First-principles data

According to HSE, Y substituting for Ca in Sr2CaAu (space group Cmcm) (1 in 6) (remark: doubtful: it includes the strain energy of another functional's geometry) has a substitution energy of 0.49 eV.
At the HSE level, Al on the Zn site (Al_Zn) in Mg2ScZn (space group P4mm, #99) (1 of 8 replaced) shows a substitution energy of 0.05 eV.
According to GGA-PBEsol, Ag substituting for Cd (site 3 of 4) in Cd4Zn4Se7Te (space group P3m1) (1 in 12) has a substitution energy of 0.73 eV.
According to PET-MAD-S 1.6 (machine-learned potential), Ga on the Sn site (Ga_Sn) in ordered Sn0.25Ge0.75Se0.75Te0.25 (space group R3m, #160) (1 of 4 replaced) has a substitution energy of 0.04 eV.
At the SevenNet-0 (machine-learned potential) level, Bi substituting for Sn in Au4Sn3 (space group I-43d) (1 in 12) shows a substitution energy of -0.18 eV.
According to BEEF-vdW, In on the Be site (In_Be) in ordered BeZnS0.5Te1.5 (space group P-4m2, #115) (1 of 8 replaced) has a substitution energy of 0.90 eV.
According to MACE-MPA-0 (machine-learned potential), Ti on the Nb site (Ti_Nb) in NbW3 (space group P42/mmc, #131) (1 of 8 replaced) has a substitution energy of -0.22 eV.
At the TM level, Bi substituting for Se in Mg2CdHgSe4 (space group I-42m) (1 in 16) (remark: doubtful: it includes the strain energy of another functional's geometry) shows a substitution energy of 2.83 eV.